Q: What does optB88-vdW give for the (010) surface of Y4InN5 in Immm (4.8 Å film)?
A: The IP is 3.6 eV.

Task: estimate the PBEsol result for ordered In0.5Ga0.5As0.75Sb0.25 in R3m.
Answer: C44 25.93 GPa, VRH Poisson's ratio 0.281, empirically predicted hardness H_V 4.410 GPa, longitudinal acoustic velocity (polycrystalline average) 4.166 km s⁻¹, S-wave velocity of the polycrystalline material 2.301 km s⁻¹ and Debye characteristic temperature from elastic data 254.7 K

Q: What does PBE+D3(BJ) give for an ultrathin sheet of HfZrNbS6 in Cm (N = 2 layers)?
A: The average nearest-neighbor distance is 2.503 Å, the out-of-plane distance between the outermost atoms is 8.767 Å and the average spacing between adjacent layers is 5.746 Å.

Q: What does r2SCAN give for neutral antisite Ti on the Ta sublattice (Ti_Ta) in TiTaC2 in R-3m (28-atom supercell)?
A: The density of electronic states g(E) within roughly 0.4 eV on either side of the Fermi level is 0.271 states/eV per atom.

Q: What does r²SCAN+D3(BJ)-ATM give for chalcopyrite CuAlSe2 (110) in I-42d (8.0 Å thick layer)?
A: The specific surface energy is 0.6 J m⁻².

Q: What does PET-OMat-S (machine-learned potential) give for the (101) surface of Cs2SnBr2I4 in I4/mmm (6.8 Å film)?
A: The specific surface energy is 0.0 J m⁻².

Q: What does r2SCAN give for the neutral As vacancy (V_As) (4-fold site) in CsCd4As3 in R-3m (32-atom supercell)?
A: The mean radial displacement of the defect's first coordination shell (positive outward) is -0.131 Å and the largest atomic shift in the host crystal is 1.318 Å.

Q: What does PBEsol give for ordered Ni2Ge0.25Si0.75 in Pm?
A: The a-axis length is 4.951 Å, the b lattice parameter is 3.722 Å and the lattice constant c is 7.050 Å.

Task: estimate the PBE result for Si substituting for As (site 4 of 6) in InGa2Al3As6 in P1 (1 in 12).
Answer: substitution energy 1.6 eV

Q: What does PBE give for Ge substituting for As (site 2 of 3) in Al8P2As3Sb3 in P3m1 (11.1% Ge)?
A: The a-axis length is 4.119 Å, the lattice constant c is 27.41 Å, the doped-site bond distance d_avg, averaged over the 4 nearest neighbours is 2.461 Å and the relative change in mean atomic volume is -0.152 %.

Q: What does LDA (VWN) give for ZrTiAl2Sb2 in F222?
A: The density of electronic states g(E) within roughly 0.4 eV on either side of the Fermi level is 0.468 states/eV per atom.

Task: estimate the PET-OMat-S (machine-learned potential) result for CdSnSb2 (11-20) in P3m1 (9.2 Å thick layer).
Answer: specific surface energy 0.3 J m⁻²